Within r2SCAN with half a core hole, an O atom (neighbours Ga at 1.86 Å (which has 4 O), Zn at 2.00 Å (4 O), Zn at 2.01 Å (4 O), Zn at 2.15 Å (4 O)) in amorphous Ga-Zn mixed oxide with a molar Ga-to-Zn ratio of 2:1 (defect-free, quenched sample 8, rearranged to a lower-energy structure, broadened by 1 eV, energy axis aligned to the experimental ZnO peak) (remark: such values missed their lab check; a learned potential made the glass) is found to have an O K-edge absorption threshold (taken at a cross-section of 0.25 Mb) of 532.72 eV, a centroid energy of the O K-edge absorption spectrum between 528 and 548 eV of 538.92 eV and a position of the only O K-edge absorption peak of 538.1 eV.